Within r2SCAN, Ti2VMoC4 (space group I4/mmm) is found to have a magnetic moment of 0.00 Bohr magnetons per atom.

Within r2SCAN+rVV10, Cs$_4$CrSiP$_4$ (space group I222, orthorhombic) (remark: the magnetic order is undecided) is found to have a highest magnetic moment on any atom of 2.30 μ_B, a magnetisation μ$_{0M}$ of 0.07 T, a spin polarization ratio at the Fermi energy (absolute value) of 100 % and a FM stabilisation energy against the most favourable competing order of 0.0 meV per magnetic atom.

CsZnSb (space group P6$_3$/mmc, hexagonal) (element: Cs) was studied in PBEsol, harmonic, where its lowest non-acoustic phonon frequency at Γ using the PBEsol functional (negative values denote imaginary modes) equals 35 cm-1, its GGA-PBEsol frequency of the top Gamma-point phonon excluding the LO shift equals 200 cm-1, its lowest phonon frequency at cell-doubling q-points (PBEsol, negative if imaginary) equals 21 cm-1, its largest imaginary phonon frequency from PBEsol (shown as negative, 0 if none) equals 0 cm-1, its ω$_{max}$ (PBEsol phonons) equals 213 cm-1 and its average phonon wavenumber in GGA-PBEsol equals 94 cm-1.

Within HSE06, Sc$_2$CF$_2$ (space group Pmmn, orthorhombic) is found to have a theoretical band-gap energy of 1.33 eV.